Computed values

When the (0001) surface of WSeS [P-3m1] (ending in S over W, S and Se, from the bulk band edges) is calculated with HSE, the valence band maximum below the vacuum level is 5.36 eV.

We ran r²SCAN on the (311) surface plane of Y2ZnO4 [No. 12] (ZnO (out of Y2ZnO4) termination above Y2O3 (out of Y2ZnO4) and Y2ZnO4, from the bulk band edges) and found that its valence band maximum below the vacuum level is 5.93 eV.

We ran HSE on the (010) surface of SrLa2RhO6 [P21/c] (ending in O over O and LaO, from the bulk band edges) and found that its valence band maximum below the vacuum level is 5.18 eV.

When the (010) surface of Gd2B4O9 [P-1] (ending in O over Gd, from the bulk band edges) is calculated with r²SCAN, the valence band maximum below the vacuum level is 6.23 eV.

We ran r2SCAN+U on the (010) surface plane of Cs2Ni(NO3)4 [No. 2] (O (out of 3 O) termination above N, 2 O (out of 3 O) and O, from the bulk band edges) and found that its valence band maximum below the vacuum level is 6.84 eV.

When the (01-12) surface plane of nowackiite (Cu6Zn3As4S12) (CuS termination above CuS and Zn, from the bulk band edges) is calculated with r²SCAN, the valence band maximum below the vacuum level is 5.25 eV.

We ran HSE on the (001) surface of Ag2Ga2TeSe3 [C2] (ending in Se over Ga, from the bulk band edges) and found that its valence band maximum below the vacuum level is 5.95 eV.

When the (001) surface plane of Ca2GaMoO6 [No. 14] (half a layer of Ca2O2 termination above 2 O, from the bulk band edges) is calculated with HSE, the valence band maximum below the vacuum level is 3.05 eV.

When the (110) surface plane of Sr3MoN4 [No. 15] (half a layer of N termination above N, from the bulk band edges) is calculated with HSE, the valence band maximum below the vacuum level is 4.99 eV.

When the (101) surface plane of Li2SrGeS4 [No. 121] (half a layer of Sr termination above S, from the bulk band edges) is calculated with HSE, the valence band maximum below the vacuum level is 5.18 eV.

We ran r²SCAN on the (001) surface plane of M'-YbTaO4 (half a layer of O termination above O, YbTa, O and 2 O, from the bulk band edges) and found that its valence band maximum below the vacuum level is 7.84 eV.

When the (001) surface of L-SbOF [Pnma] (ending in Sb over O, from the bulk band edges) is calculated with r2SCAN+rVV10, the valence band maximum below the vacuum level is 5.23 eV.

We ran HSE on the (10-1) surface plane of SrRuF6 [No. 2] (F termination above F and F, from the bulk band edges) and found that its valence band maximum below the vacuum level is 8.39 eV.

When the (11-20) surface plane of CaCN2 [No. 166] (CaCN2 termination above CaCN2, from the bulk band edges) is calculated with HSE, the valence band maximum below the vacuum level is 5.25 eV.

We ran r²SCAN on the (210) surface plane of Ca6RuO8 [No. 225] (O termination above Ca4O2, from the bulk band edges) and found that its valence band maximum below the vacuum level is 2.24 eV.

When the (110) surface plane of Hg2ZnS3 [No. 36] (HgS termination above HgS, from the bulk band edges) is calculated with r²SCAN, the valence band maximum below the vacuum level is 5.71 eV.

We ran r2SCAN+rVV10 on the (100) surface plane of SrAs2O4 [No. 5] (2 As termination above 2 O, from the bulk band edges) and found that its valence band maximum below the vacuum level is 6.13 eV.

We ran r²SCAN on the (10-10) surface plane of CsAuF6 [No. 148] (F termination above half a layer of F and F, from the bulk band edges) and found that its valence band maximum below the vacuum level is 9.26 eV.

When the (11-20) surface of CoAuS2 [R-3m] (ending in CoAuS2 over CoAuS2, from the bulk band edges) is calculated with HSE, the valence band maximum below the vacuum level is 5.91 eV.

We ran r2SCAN+rVV10 on the (110) surface plane of Ba4TiP4 [No. 218] (Ba termination above P, Ba, BaP, TiP, Ba, P (out of BaP) and BaP, from the bulk band edges) and found that its valence band maximum below the vacuum level is 2.53 eV.

When the (0001) surface plane of InTe [No. 160] (Te termination above In, from the bulk band edges) is calculated with HSE, the valence band maximum below the vacuum level is 4.96 eV.

When the (101) surface plane of Ba2OTe [No. 129] (Te termination above Ba, from the bulk band edges) is calculated with r2SCAN+rVV10, the valence band maximum below the vacuum level is 4.86 eV.

When the (110) surface plane of HgZn3Se4 [No. 31] (Se termination above Zn and Se, from the bulk band edges) is calculated with HSE, the valence band maximum below the vacuum level is 6.06 eV.

When the (001) surface plane of Ca4N2S [No. 63] (Ca termination above N, from the bulk band edges) is calculated with HSE, the valence band maximum below the vacuum level is 2.77 eV.